DFT results

V_Zr in a-Zr61Ni39, mean over sites by PBEsol on r²SCAN geometries (remark: not checked against measurements; a learned potential made the glass; only 2 sites gave a value; sites were chosen for an easy hop of the host's atom) -> barrier for a nearby zirconium atom to jump into the vacant site 0.40 eV